First-principles data

interstitial B at the coincidence interface of tetragonal MoSi2(110) with N-terminated wurtzite AlN(000-1), most stable site, one solute atom per 0.71 nm², matched at 4:9 surface cells, rotated by 0.1°, AlN strained by -2.8% and -3.1%
functional: r2SCAN
remark: an idealized interface, with no sites tried inside the AlN
shortest B-Si distance from the solute: 2.06 Å
shortest B-Mo distance from the solute: 2.61 Å
Bader charge of the B solute: -1.95 e
Voronoi volume of the B solute: 12.3 Å³